- Pt4Pd3 (Immm), neutral Pt vacancy (next to 5 Pd and 7 Pt), 35-atom cell, Pd-rich: GGA-PBEsol formation energy 1.21 eV
- MnFeAl12 (Amm2), neutral H interstitial, 28-atom cell, from the pure elements: rev-vdW-DF2 (remark: doubtful: it includes the strain energy of another functional's geometry) formation energy 0.45 eV
- Sn5S6Se4 (P-3m1), neutral Se monovacancy (VSe) (site 2 of 2), 45-atom cell, from the pure elements: SevenNet-0+D3(BJ) (machine-learned potential) formation energy 1.04 eV
- HgZn7S4Te4 (P3m1), neutral Cu interstitial (Cu_i), 48-atom cell, from the pure elements: HSE06 (remark: doubtful: it includes the strain energy of another functional's geometry) formation energy 1.41 eV
- Au3Ag2 (I4/mmm), neutral Ag self-interstitial (Ag_i), 25-atom cell, Ag-rich: r²SCAN+SOC (remark: doubtful: it includes the strain energy of another functional's geometry) formation energy 3.46 eV
- Sc2HfIr9 (P4/mmm), neutral Sc monovacancy (VSc), 24-atom cell, from the pure elements: HSE06 (remark: doubtful: it includes the strain energy of another functional's geometry) formation energy 5.73 eV
- BeHg6Te7 (R3), neutral Be interstitial, 28-atom cell, from the pure elements: SevenNet-0 (machine-learned potential) formation energy 0.42 eV
- CaLu2O4 (Fd-3m), neutral Lu monovacancy (VLu), 28-atom cell, from the pure elements: HSE06 (remark: doubtful: it includes the strain energy of another functional's geometry) formation energy 14.64 eV
- Te3Se4 (C2/m), neutral Se-on-Te antisite (site 1 of 2), 35-atom cell, Te-rich: HSE06+D3(BJ) (remark: doubtful: it includes the strain energy of another functional's geometry) formation energy 0.07 eV
- LuPb2SbO6 (C2/m), neutral H interstitial (H_i), 30-atom cell, from the pure elements: r²SCAN (remark: doubtful: the cell's symmetry or starting geometry may have kept it from a lower structure) formation energy 2.61 eV
- BaLaAgS3 (C2/m), neutral Ag monovacancy (VAg), 36-atom cell, from the pure elements: vdW-DF2 (remark: doubtful: it includes the strain energy of another functional's geometry) formation energy 1.03 eV
- Ca2PdCu4Ge3 (P-4m2), neutral Ge monovacancy (VGe) (5-fold site), 30-atom cell, from the pure elements: r²SCAN+SOC (remark: doubtful: it includes the strain energy of another functional's geometry) formation energy 1.11 eV
- Sc4RhPd2In (R-3m), neutral Pd-on-In antisite defect (PdIn), 32-atom cell, from the pure elements: r²SCAN formation energy -0.66 eV
- LiCuAl2Se4 (I-42m), neutral Li vacancy, 32-atom cell, from the pure elements: vdW-DF2 (remark: doubtful: it includes the strain energy of another functional's geometry) formation energy 2.16 eV
- Fe2Si3 (P-3m1), neutral Si monovacancy (VSi) (6-fold site), 30-atom cell, Si-rich: mBEEF (remark: doubtful: it includes the strain energy of another functional's geometry) formation energy 1.37 eV
- Mg5LaY2 (I4/mmm), neutral Y vacancy, 40-atom cell, from the pure elements: rMS-RPBEl (remark: doubtful: it includes the strain energy of another functional's geometry) formation energy 1.38 eV